Formula	Space group	System	Method	Remark	Result	measured
Pd5Zn4Al	P4/mmm	(110) surface, 8.8 Å film	HSE12s	doubtful: it includes the strain energy of another functional's geometry	surface energy γ 1.21 J/m2	-
HfIn₂Pd₄Zr	P6̄m2	In_Pd[0] (next to 3 Hf, 3 In, 4 Pd and 1 Zr), supercell of 32 atoms	HSE06	-	mean density of states in a window of roughly ±0.4 eV centred on EF 0.405 states/eV per atom	-
Mg₄ScZn₅	P4/mmm	(110) slab, 9.2 Å thick film	AM05	doubtful: it includes the strain energy of another functional's geometry	surface energy γ 1.11 J/m2	-
Al₅N₂PSb₂	Imm2	-	r²SCAN	-	average volume per atom 17.2 A^3/atom	-
Au₂Mg₃Sc₂Zn	P4̄m2	-	r2SCAN+rVV10	-	mean density of states in a window of roughly ±0.4 eV centred on EF 0.452 states/eV per atom	-
Co₂NiW	-	(100)-cut slab, ~9 Å slab cut parallel to {110} of the tetragonal parent structure, with Pt occupying the outermost Co sites	r²SCAN	-	workfunction 5.35 eV	-
ILi	Fm3̄m	-	HSE06	-	computed Eg (direct) 5.337 eV	band gap = 6.1 eV (NaCl structure)
Ti4MoIr3	I4/mmm	(100) surface, 6.6 Å film	r²SCAN	-	surface energy γ 2.47 J/m2	-
Al₃Ga₂Mg₃Pd	P31m	V_Ga[0], 27-atom supercell, referenced to the pure elements	rSCAN	doubtful: it includes the strain energy of another functional's geometry	formation energy 1.29 eV	-
CoAgCu4	P4mm	(110) surface, 3.7 Å film	HSE06	-	mean density of states in a window of roughly ±0.2 eV centred on EF 0.246 states/eV per atom; largest on-site spin moment 2.029 μ_B	-
L21 Au₂HfIn	-	Mg_In, 1-in-8 replacement	r²SCAN	-	mean density of states in a window of roughly ±0.4 eV centred on EF 0.270 states/eV per atom	-
Ga₃InMg₄Zn₈	P1̄	-	HSE06	-	average volume per atom 17.8 A^3/atom	-
cubic CNb	-	-	HSE06	-	mean density of states in a window of roughly ±0.4 eV centred on EF 0.301 states/eV per atom	-
Hf3Ru2Pd	-	(101) film, about 12 Å thick ({310} on the underlying cubic axes), with Fe for the outermost Ru	HSE12s	-	total magnetic moment per atom 0.10 μB per atom	-
Mo₆NbTa	P4/mmm	-	r²SCAN	-	a 4.500 angstrom; lattice parameter c 6.371 angstrom	-
Al₂Ga₆N₇P	P3m1	-	LDA	-	mean density of states in a window of roughly ±0.4 eV centred on EF 0.052 states/eV per atom	-
Mg₃N₈Si₃Y₂	Pm	V_Mg[0] (site 2 of 2), 32-atom supercell, referenced to the pure elements	LDA	doubtful: it includes the strain energy of another functional's geometry	formation energy 5.40 eV	-
Ta4NbWP6	Imm2	neutral P vacancy (next to 1 Nb and 5 Ta), 36-atom cell, from the pure elements	PBEsol	-	formation energy 4.60 eV	-
AsGa₂Sb	I4̄2d	(110) slab, 6.3 Å thick film	HSE06	-	valence band maximum below the vacuum level 5.14 eV	-
CGe₇Si₄Sn₄	Pm	V_Sn[0] (site 2 of 4), supercell of 32 atoms	LDA	-	mean density of states in a window of roughly ±0.4 eV centred on EF 0.223 states/eV per atom	-
BrCdCl₂Cs	P4/mmm	S_Cl, 1-in-12 replacement	WC	-	total spin moment per cell 1 μ_B; largest on-site spin moment 0.791 μ_B	-
ZrCuGe	Pnma	Ti substituting for Zr, 1 in 8	r²SCAN	-	mean density of states in a window of roughly ±0.4 eV centred on EF 0.427 states/eV per atom	-
Co₅CuPt₆	Cmmm	(010) slab, 5.7 Å thick film	PBEsol	-	average nearest-neighbour interatomic distance 2.596 angstrom; distance between the top and bottom atomic planes of the slab 3.758 angstrom; minimum distance between any two atoms 2.562 angstrom	-
Fe₂SnTa	Fm3̄m	Ga_Sn, 1-in-8 replacement	PBEsol+DMFT	not the ground state	maximum dynamically screened moment of a d shell in the paramagnetic state 0.863 μ_B; max. instantaneous d moment 1.851 μ_B	-